{"compound": "MoNi2Al", "space_group": "P4/mmm, #123", "method": "DFT (PBEsol)", "atomic volume [A^3/atom]": 12}
{"compound": "FeCu2Al4", "space_group": "I4/mmm, #139", "method": "DFT-LDA", "near-Fermi-level density of states (DOS, window half-width ≈ 0.4 eV) [states/eV per atom]": 0.483}
{"compound": "KRbSn2S3", "space_group": "R-3m, #166", "method": "DFT-LDA", "electron band mass [m_0]": 0.22}
{"compound": "Ti3Fe", "space_group": "Cmcm, #63", "system": "neutral titanium-site vacancy (15-fold site), supercell of 24 atoms", "method": "HSE06 hybrid DFT", "near-Fermi-level density of states (DOS, window half-width ≈ 0.4 eV) [states/eV per atom]": 0.746}
{"compound": "Pd6Cu6InSn2", "space_group": "C2/m, #12", "method": "PET-MAD-S 1.6 (machine-learned potential)", "atomic volume [A^3/atom]": 15}
{"compound": "BaIrIn2", "space_group": "Cmcm, #63", "system": "(110) surface, slab thickness = 4.1 Å", "method": "HSEsol+SOC", "remark": "doubtful", "work function φ [eV]": 3.4}
{"compound": "AlB2-type manganese diboride", "system": "magnesium incorporated on the manganese sublattice, 1 out of 8", "method": "MS1", "near-Fermi-level density of states (DOS, window half-width ≈ 0.4 eV) [states/eV per atom]": 0.177, "spin polarization ratio near the Fermi energy [%]": -5.37, "total spin magnetic moment of the cell [Bohr magnetons]": 4.318, "maximum atom-resolved spin moment [Bohr magnetons]": 3.260}
{"compound": "In3Ga5P2As6", "space_group": "C2", "system": "neutral Ga-on-In antisite (next to 3 As and 1 P), 32-atom cell, from the pure elements", "method": "r2SCAN meta-GGA", "formation energy E_f [eV]": -0.2}
{"compound": "PtAgCu2", "space_group": "I4/mmm", "system": "(100) surface, 8.0 Å film", "method": "r2SCAN meta-GGA", "specific surface energy [J/m2]": 1.5}
{"compound": "SrRuPF", "space_group": "P4/nmm, #129", "system": "(100) surface, slab thickness = 10.0 Å", "method": "HSE06 hybrid DFT", "work function φ [eV]": 3.5}
{"compound": "tantalum carbosulfide (Ta2CS2)", "system": "niobium incorporated on the tantalum sublattice in a sheet, 1 out of 14", "method": "DFT (PBEsol)", "work function φ [eV]": 5.4}
{"compound": "w-boron nitride", "system": "chlorine incorporated on the nitrogen sublattice, 1 out of 36", "method": "DFT (PBEsol)", "remark": "doubtful", "substitution energy [eV]": 12.7}
{"compound": "YO2", "space_group": "C2/m, #12", "system": "(010) surface, slab thickness = 9.3 Å", "method": "LAK", "remark": "doubtful: it includes the strain energy of another functional's geometry", "specific surface energy [J/m2]": 1.6}
{"compound": "TiGeO4", "space_group": "C2/m, #12", "system": "(110) surface, slab thickness = 7.0 Å", "method": "r2SCAN meta-GGA", "theoretical direct gap Eg,dir [eV]": 3.214}
{"compound": "K2Cd2STe2", "space_group": "C2/m, #12", "system": "neutral oxygen at an interstitial site, supercell of 28 atoms", "method": "HSE06 hybrid DFT", "theoretical largest spacing between adjacent energy levels near the Fermi level [eV]": 2.099, "theoretical occupied-unoccupied gap [eV]": 2.099}
{"compound": "Fe3Co2", "space_group": "P4/mmm, #123", "system": "(101) surface, slab thickness = 11.0 Å", "method": "HSE06 hybrid DFT", "remark": "doubtful", "work function φ [eV]": 3.8}